We ran HSE06 on an As-vacancy–2F complex near the Al₂O₃/In₀.₅Ga₀.₅As(001) interface, In₀.₅Ga₀.₅As cation-terminated (In₀.₅Ga₀.₅As side, 2.0 Å from interface 1, i.e. the upper (001) face of In₀.₅Ga₀.₅As with cation termination meeting Al₂O₃) (remark: one site in one model; a metastable level; this method missed its lab check) and found that its 0/-1 trap level above the In₀.₅Ga₀.₅As valence band edge is 0.36 eV.
When V_As with F added near the fully strained In₀.₅Ga₀.₅As/InP(001) interface (0.8 Å deep in In₀.₅Ga₀.₅As, measured from interface 1) is calculated with HSE06 (remark: one site in one model; one charge is only metastable; its depth differs with its charge; this method missed its lab check), the +1/0 trap level above the In₀.₅Ga₀.₅As valence band edge is -0.14 eV.